[transition-state theory on r2SCAN+rVV10] hydroxylated monoclinic ZrO2(-111), with 4.5 bridging OH per nm², carrying the product of Ru(C6H6)(chd) → Ru(C6H6)* + chd, reaction Ru(C6H6)* + H2 → Ru(H2)* + C6H6 (with the co-reactant's H-H bond parted), surface cell area 1.33 nm², p = 10 Pa (remark: not checked against measurements; a lower path may exist; the adsorbed product is no minimum): log10 of the net rate per site in s⁻¹, ignoring competing reactions (150 °C) = -10.7, log10 of the net rate per site in s⁻¹, ignoring competing reactions (250 °C) = -7.4, log10 of the net rate per site in s⁻¹, ignoring competing reactions (350 °C) = -5.3, log10 of the net rate per site in s⁻¹, ignoring competing reactions (450 °C) = -3.7
[transition-state theory on HSE06-D3(BJ)//r2SCAN+rVV10] amorphous SiO2 with a methylated surface, used as a model of SiOCH, having 2.8 Si-CH3 and 1.4 OH per square nanometer, reaction O-H* + Mn(iPr-amd)2 → O-Mn(iPr-amd)* + HiPr-amd (Mn(iPr-amd)2 = bis(N,N'-diisopropylacetamidinato)manganese) at a full inhibitor layer of (dimethylamino)trimethylsilane (bound by SiMe3(NMe2) + H* → SiC3H9* + C2H7N; 0.7 per nm²), surface cell area 1.45 nm², p = 10 Pa (remark: not checked against measurements; from a constrained structure, not a true saddle; one patch of a glass that a learned potential made; the product can fall back, so it assumes a further step that takes 1 s; the slab may have a lower form; with estimated vibrations): log10 of the net rate per site in s⁻¹, ignoring competing reactions (150 °C) = 0.8, log10 of the net rate per site in s⁻¹, ignoring competing reactions (250 °C) = 0.1, log10 of the net rate per site in s⁻¹, ignoring competing reactions (350 °C) = -0.8
[transition-state theory on rev-vdW-DF2//r2SCAN+rVV10] bare TiN(100) slab, reaction C4H10O3P* + H2O → BuPO3H2 + OH* at a full inhibitor layer of butylphosphonic acid (bound by BuPO3H2 → PC4H10O3* + ½ H2; 5.6 per nm²), surface cell area 1.78 nm², p = 10 Pa (remark: r2SCAN+rVV10 missed its lab check on layers' densities and losses; a higher saddle may lie on the way; its electronic state is in doubt): log10 of the net rate per site in s⁻¹, ignoring competing reactions (150 °C) = -18.6, log10 of the net rate per site in s⁻¹, ignoring competing reactions (250 °C) = -14.8, log10 of the net rate per site in s⁻¹, ignoring competing reactions (350 °C) = -12.2, log10 of the net rate per site in s⁻¹, ignoring competing reactions (450 °C) = -10.3
[transition-state theory on HSE06-D3(BJ)//r2SCAN+rVV10] hydroxylated hexagonal La2O3(0001), with 10.0 OH per nm², reaction O-H* + MoCl5 → O-MoCl4* + HCl at a full inhibitor layer of butanethiol (bound by BuSH + OH* → C4H9S* + H2O; 5.8 per nm²), 1.20 nm² cell, gas at 10 Pa (remark: not checked against measurements; from a constrained structure, not a true saddle; its electronic state is in doubt; the final products' energy is unknown; the slab has a lower form; the surface has many forms, and lower ones may exist; with estimated vibrations): log10 of the net rate per site in s⁻¹, ignoring competing reactions (250 °C) = -37.6, log10 of the net rate per site in s⁻¹, ignoring competing reactions (400 °C) = -29.6, log10 of the net rate per site in s⁻¹, ignoring competing reactions (550 °C) = -24.4
[transition-state theory on ωB97M-V//r2SCAN+rVV10] OH-covered m-HfO2(-111) (terminal hydroxyls: 2.3 nm⁻², bridging hydroxyls: 2.3 nm⁻²), reaction O-H* + MoO2Cl2 → O-MoO2Cl* + HCl at a full inhibitor layer of butanethiol (bound by BuSH + OH* → C4H9S* + H2O; 3.8 per nm²), surface cell area 1.31 nm², p = 10 Pa (remark: not checked against measurements; from a constrained structure, not a true saddle; the inhibitors move aside, over an unknown barrier; the products lie above the transition state; the separated products may be too high; with estimated vibrations): log10 of the net rate per site in s⁻¹, ignoring competing reactions (250 °C) = -7.2, log10 of the net rate per site in s⁻¹, ignoring competing reactions (400 °C) = -5.2, log10 of the net rate per site in s⁻¹, ignoring competing reactions (550 °C) = -4.0
[transition-state theory on r2SCAN+rVV10] amorphous MoO3 with 4.1 OH/nm² (model of the native oxide on Mo), reaction O-H* + Ru(PhEt)(Et-chd) → O-Ru(PhEt)(Et-chd·H)* (Ru(PhEt)(Et-chd) = (1-ethyl-1,4-cyclohexadiene)(ethylbenzene)ruthenium), surface cell area 1.46 nm², p = 10 Pa (remark: this method missed its lab check on sticking probabilities; a lower path may exist; an upper limit; from a constrained structure, not a true saddle; one patch of a glass that a learned potential made; the product can fall back, so it assumes a further step that takes 1 s; with estimated vibrations): log10 of the net rate per site in s⁻¹, ignoring competing reactions (150 °C) = -11.6, log10 of the net rate per site in s⁻¹, ignoring competing reactions (250 °C) = -7.0, log10 of the net rate per site in s⁻¹, ignoring competing reactions (350 °C) = -4.9, log10 of the net rate per site in s⁻¹, ignoring competing reactions (450 °C) = -4.5
[transition-state theory on optB88-vdW//r2SCAN+rVV10] (110) face of tungsten with a half monolayer of atomic oxygen adsorbed in threefold hollow positions (2×1 periodicity), reaction HfCl4 → HfCl3* + Cl* at a full inhibitor layer of aniline (bound by aniline → C6H6N* + ½ H2; 3.5 per nm²), less one molecule per cell,, surface cell area 1.70 nm², p = 10 Pa (remark: not checked against measurements; the product can fall back, so it assumes a further step that takes 1 s; with estimated vibrations): log10 of the net rate per site in s⁻¹, ignoring competing reactions (150 °C) = 1.4, log10 of the net rate per site in s⁻¹, ignoring competing reactions (250 °C) = -1.4, log10 of the net rate per site in s⁻¹, ignoring competing reactions (350 °C) = -3.3
[transition-state theory on rev-vdW-DF2//r2SCAN+rVV10] bare ruthenium(0001), reaction C5H9O2* → C5H9O* + O* at a full inhibitor layer of pivalic acid (bound by tBuCOOH → C5H9O2* + ½ H2; 3.8 per nm²), lateral cell area: 1.57 nm² (remark: r2SCAN+rVV10 missed its lab check on layers' densities and losses; faster ways of decomposing weren't searched; the loss may only thin the layer; the product can fall back, so it assumes a further step that takes 1 s; the products may lie far above their lowest places; with estimated vibrations): log10 of the net rate per site in s⁻¹, ignoring competing reactions (150 °C) = -4.4, log10 of the net rate per site in s⁻¹, ignoring competing reactions (250 °C) = -3.6, log10 of the net rate per site in s⁻¹, ignoring competing reactions (350 °C) = -3.1, log10 of the net rate per site in s⁻¹, ignoring competing reactions (450 °C) = -2.7
[transition-state theory on r2SCAN+rVV10] bare Cu(111), reaction Ru(tmm)(CO)3 → Ru(CO)3* + tmm* (Ru(tmm)(CO)3 = tricarbonyl(trimethylenemethane)ruthenium) at a full inhibitor layer of p-toluidine (bound by toluidine → C7H8N* + ½ H2; 4.0 per nm²), 1.48 nm² cell, gas at 10 Pa (remark: not checked against measurements; a surface atom is drawn up, over an unknown barrier; from a constrained structure, not a true saddle; its electronic state is in doubt; the final products' energy is unknown; with estimated vibrations): log10 of the net rate per site in s⁻¹, ignoring competing reactions (150 °C) = -43.9, log10 of the net rate per site in s⁻¹, ignoring competing reactions (250 °C) = -35.6, log10 of the net rate per site in s⁻¹, ignoring competing reactions (350 °C) = -29.9
[transition-state theory on optB88-vdW//r2SCAN+rVV10] Cl-covered Si0.5Ge0.5(100)-(2×1) in which both atoms of every dimer carry one Cl each, reaction Cl* + SiH3Cl → H* + SiH2Cl2, surface cell area 1.22 nm², p = 10 Pa (remark: r2SCAN+rVV10 missed its lab check on sticking probabilities; one random arrangement of the alloy): log10 of the net rate per site in s⁻¹, ignoring competing reactions (150 °C) = -13.4, log10 of the net rate per site in s⁻¹, ignoring competing reactions (250 °C) = -10.7, log10 of the net rate per site in s⁻¹, ignoring competing reactions (350 °C) = -8.9, log10 of the net rate per site in s⁻¹, ignoring competing reactions (450 °C) = -7.6
[transition-state theory on r2SCAN+rVV10] OH-terminated amorphous Al2O3 (7.2 OH nm⁻²), reaction [C8H11O2Si]* + Mo(CO)6 → [C8H11O2Si]Mo(CO)5* + CO at a full inhibitor layer of trimethoxy(phenyl)silane (bound by SiPh(OMe)3 + H* → SiC8H11O2* + CH4O; 1.8 per nm²), surface cell area 1.11 nm², p = 10 Pa (remark: not checked against measurements; one patch of a glass that a learned potential made; the slab has a lower form; with estimated vibrations): log10 of the net rate per site in s⁻¹, ignoring competing reactions (150 °C) = -8.8, log10 of the net rate per site in s⁻¹, ignoring competing reactions (250 °C) = -7.1, log10 of the net rate per site in s⁻¹, ignoring competing reactions (350 °C) = -5.9
[transition-state theory on HSE06-D3(BJ)//r2SCAN+rVV10] H-capped germanium (100)-(2×1) surface, one H on each atom of the dimers, reaction PH2(tBu) → PH(tBu)* + H* (PH2(tBu) = (tert-butyl)phosphine), surface cell area 1.28 nm², p = 10 Pa (remark: r2SCAN+rVV10 missed its lab check on sticking probabilities; the product can fall back, so it assumes a further step that takes 1 s): log10 of the net rate per site in s⁻¹, ignoring competing reactions (150 °C) = -8.4, log10 of the net rate per site in s⁻¹, ignoring competing reactions (250 °C) = -8.9, log10 of the net rate per site in s⁻¹, ignoring competing reactions (350 °C) = -9.6, log10 of the net rate per site in s⁻¹, ignoring competing reactions (450 °C) = -10.1